Computed values

With HISS, we obtain for BiHfMg (space group #129) a volume per atom of 23.8 Å3/atom.
Calculations on Cu2GeTe3 (space group #8) with AM05 yield a theoretical Eg of 0.00 eV.
Calculations on ordered Cd0.25Zn0.75S0.5Se0.5 (space group #160) with DFT (PBEsol) (remark: doubtful) yield a static relative permittivity of 10.2.
Calculations on Pb3GeSe4 (space group P4/mmm) with DFT (PBEsol) yield an elastic stiffness coefficient c44 of 17.82 GPa, an isotropic Poisson ratio (VRH) of 0.260, a longitudinal wave speed cL in a polycrystal of 3.530 km s⁻¹, a vt (polycrystal) of 2.010 km s⁻¹ and a θD^el of 222.0 K.
With rVV10, we obtain for Ca2GeI6 (space group #166) a VRH shear modulus G of 8.79 GPa, a VRH-averaged elastic modulus E of 22.54 GPa, an elastic stiffness coefficient c11 of 34.82 GPa, an elastic stiffness coefficient c12 of 10.90 GPa and an elastic stiffness coefficient c13 of 10.22 GPa.
With PET-OMat-S+D3(BJ) (machine-learned potential), we obtain for MgN2Zn2 (space group #164) (-1% biaxial strain parallel to (0001)) a volume per atom of 10.7 Å3/atom.
Calculations on AgInPdPt (space group #139) with DFT (r2SCAN) yield an average DOS within approximately ±0.2 eV of the Fermi level of 0.295 states/eV per atom.
With hybrid DFT (HSE06), we obtain for La4Ga2Si5Ge (space group C2) an enthalpy of formation of -0.77 eV per atom.
Calculations on Au2InGaO4 (space group Pnnm) with DFT (PBEsol) yield a volume per atom of 13.2 Å3/atom.
With SevenNet-l3i5 (machine-learned potential), we obtain for Lu2Zr2S7 (space group Fd-3m) a minimum optical phonon frequency ω_min at the Γ point (imaginary modes negative) of -29.78 cm-1.
Calculations on ordered In0.5Ga0.25Al0.25Sb (space group #156) with DFT-LDA (remark: doubtful: it includes the strain energy of another functional's geometry) yield an enthalpy of formation of -0.09 eV per atom.
Calculations on Pt4S3Se5 (space group P3m1) (+3% biaxial strain in the (0001) plane, other dimensions held) with HSE06+D3(BJ) (remark: doubtful: it relaxed to a cell whose proportions differ from the given one's by over 8%) yield an average DOS within approximately ±0.4 eV of the Fermi level of 0.163 states/eV per atom, a strain-induced change in total energy of 30.00 meV atom⁻¹ and a mean in-plane stress σ∥ (positive = tensile) of 8.259 GPa.